Calculated properties

With LDA, we obtain for hcp ruthenium (space group P63/mmc) (at 6 GPa) a density of states within about 0.2 eV of the Fermi level of 0.745 states/eV per atom and a mean Fermi velocity of 7.188 10⁵ m/s.
With PET-OMat-S (machine-learned potential), we obtain for PtAg3 (space group Pm-3m) a shear modulus (Hill average) of 35.87 GPa, a Young's modulus (Hill average) of 97.97 GPa, an elastic constant C11 of 148.0 GPa, an elastic constant C12 of 108.3 GPa, an elastic constant C44 of 53.24 GPa and a Poisson's ratio (Hill average) of 0.366.
With PET-OMAD-S (machine-learned potential), we obtain for GaAlSb2 (space group C2/m) (remark: without LO-TO splitting) a highest zone-center phonon of 259 cm⁻¹.
With PW91, we obtain for KCu3MnS4 (potassium copper manganese sulfide) (space group P-43m) (remark: doubtful: it includes the strain energy of another functional's geometry) a formation energy of -0.46 eV per atom.
With WC, we obtain for Nb4P2O (space group P-6m2) a density of states within about 0.2 eV of the Fermi level of 0.477 states/eV per atom.
With PET-OMat-S (machine-learned potential), we obtain for Al3P2As (space group P3m1) (+2.25% shear strain between [11-20] and [1-100]) an energy relative to the unstrained cell of 1.727 meV/atom and a shear stress of 1.098 GPa.
With PBEsol, we obtain for HZO (space group Cmmm) (remark: without LO-TO splitting) a highest zone-center phonon of 784 cm⁻¹.
With LDA, we obtain for Pb2SSe (space group P-1) (remark: doubtful: it includes the strain energy of another functional's geometry) a formation energy of -0.55 eV per atom.
With MACE-MPA-0+D3(BJ) (machine-learned potential), we obtain for O3-sodium chromite (space group R-3m) (-3% uniaxial strain along [1-100]) (remark: not the ground state) a volume of 10.4 Å³ per atom.
With PET-OMAD-S (machine-learned potential), we obtain for In2Al5 intermetallic (space group R-3m) a volume of 19.0 Å³ per atom.
Calculations on cadmium germanium arsenide (space group Aem2) (-0.8% biaxial strain in the (100) plane) with r2SCAN yield a volume of 25.3 Å³ per atom.
Calculations on SnSi3 (space group Fmm2) (+1.5% biaxial strain in the (010) plane, other dimensions held) with SevenNet-l3i5 (machine-learned potential) yield an energy relative to the unstrained cell of 4.786 meV/atom and a mean in-plane stress, positive in tension of 1.964 GPa.